* N vacancy with added H near the interface of Si3N4 on the polar faces of GaN, 1.2 Å into amorphous Si3N4 from interface 1 (Ga face, (0001), of GaN): HSE06 (remark: one site in one model; not checked against measurements) H binding energy at fixed charge state q = +1 (free-atom reference, positive = bound) 2.11 eV, H binding energy at fixed charge state q = 0 (free-atom reference, positive = bound) 3.00 eV, H binding energy Eb (free-atom reference, positive if bound, EF at the GaN CBM) 2.68 eV
* P on Si's site with added H near the interface of SiO2 on Si(001) (model 3), 7.7 Å into the Si from interface 1: HISS (remark: one site in one model; not checked against measurements) H binding energy at fixed charge state q = +1 (free-atom reference, positive = bound) 0.60 eV
* S on As's site with added H near the interface of Al2O3 on As-terminated In0.5Ga0.5As(001), 4.0 Å into the In0.5Ga0.5As from interface 1, the upper As-terminated (001) face of In0.5Ga0.5As against Al2O3: HISS (remark: one site in one model; its depth differs with its charge; not checked against measurements) binding energy relative to an isolated H atom (positive if bound) with the Fermi level at the valence band maximum of In0.5Ga0.5As 1.95 eV
* Ge on Ga's site with added H near the interface of Al2O3 on GaN(0001), interface 1 (Al2O3 on Ga-polar GaN(0001)), 3.5 Å into the GaN: HISS (remark: one site in one model; not checked against measurements) H binding energy at fixed charge state q = +1 (free-atom reference, positive = bound) -0.33 eV, H binding energy Eb (free-atom reference, positive if bound, EF at the GaN CBM) 1.62 eV
* C replacing O, plus added H, near the interface of an amorphous Al2O3 layer on amorphous InGaZnO4, a-InGaZnO4 side of interface 1, d = 1.2 Å: HISS (remark: one site in one model; includes a wider rearrangement of the stack; the passivant doesn't stay bonded at the defect; its depth differs with its charge; not checked against measurements) binding energy Eb referenced to an isolated H atom, positive for a bound state, for the Fermi level at the conduction band minimum of amorphous InGaZnO4 2.80 eV
* O vacancy with added H near the amorphous SiO2/amorphous InGaZnO4 interface (model 2), a-InGaZnO4 side of interface 1, d = 6.6 Å: r2SCAN (remark: one site in one model; the defect moves or rebonds away from this site; a lower structure may be missing; the passivant doesn't stay bonded at the defect; its depth differs with its charge; not checked against measurements) H binding energy at fixed charge state q = +2 (free-atom reference, positive = bound) 0.22 eV
* an O vacancy with added H near the interface of amorphous HfO2 on amorphous Al2O3, 0.9 Å into the amorphous HfO2 from interface 1: r2SCAN (remark: one site in one model; the defect moves or rebonds away from this site; a lower structure may be missing; the passivant doesn't stay bonded at the defect; includes a wider rearrangement of the stack; not checked against measurements) H binding energy at fixed charge state q = +2 (free-atom reference, positive = bound) 0.40 eV, Eb(H) at EF = EV of a-HfO2 (vs. free H atom, Eb > 0 means bound) 4.58 eV, energy required to remove the H atom to a free atom, with the Fermi level at midgap of amorphous HfO2 2.36 eV
* As vacancy with extra H near the Ga-terminated GaAs(001)/Al2O3 interface, GaAs side, 1.7 Å from interface 1, i.e. the upper (001) face of GaAs with cation termination meeting Al2O3: HSE06 (remark: one site in one model; includes a wider rearrangement of the stack; not checked against measurements) H binding energy at fixed charge state q = -1 (free-atom reference, positive = bound) 1.84 eV
* O vacancy with added H near the interface of HfO2/SiO2 on Si(001) (model 2), 2.6 Å inside the amorphous SiO2 layer from interface 1, the top (001) Si face: r2SCAN (remark: one site in one model; not checked against measurements) H binding energy at fixed charge state q = +1 (free-atom reference, positive = bound) 4.19 eV, H binding energy at fixed charge state q = 0 (free-atom reference, positive = bound) 2.71 eV, hydrogen binding energy referenced to the free atom for a Fermi level at the silicon valence band edge (positive when bound) 2.71 eV, E_bind (isolated H atom reference, EF = EV + Eg/2 of Si, > 0 if bound) 2.71 eV, binding energy relative to an isolated H atom with the Fermi level at the Si conduction band minimum (positive = bound) 2.75 eV
* N replacing O, plus added H, near the interface of an amorphous HfO2 layer on amorphous In3GaZn2O8, a-In3GaZn2O8 side of interface 1, d = 6.4 Å: r2SCAN (remark: one site in one model; includes a wider rearrangement of the stack; the passivant doesn't stay bonded at the defect; its depth differs with its charge; not checked against measurements) H binding energy at fixed charge state q = +3 (free-atom reference, positive = bound) 3.98 eV, energy required to remove the H atom to a free atom, with the Fermi level at midgap of amorphous In3GaZn2O8 3.74 eV
* regular Ge-Ge bond with added H near the GeO2/Ge(001) interface (model 2), 0.0 Å from interface 1 on the Ge side: r2SCAN (remark: one site in one model; the passivant doesn't stay bonded at the defect; not checked against measurements) hydrogen binding energy referenced to the free atom for a Fermi level at the germanium valence band edge (positive when bound) 2.51 eV, E_bind (isolated H atom reference, EF = EV + Eg/2 of Ge, > 0 if bound) 2.38 eV, binding energy relative to an isolated H atom with the Fermi level at the Ge conduction band minimum (positive = bound) 2.24 eV
* a Si vacancy with added H near the interface of SiO2 on 4H-SiC(11-20), 2.3 Å into the 4H-SiC from interface 1: r2SCAN (remark: one site in one model; not checked against measurements) H binding energy at fixed charge state q = -2 (free-atom reference, positive = bound) 4.23 eV, H binding energy at fixed charge state q = -3 (free-atom reference, positive = bound) 4.27 eV, BE w.r.t. free H atom (positive = bound, EF at 4H-SiC CB edge) 4.23 eV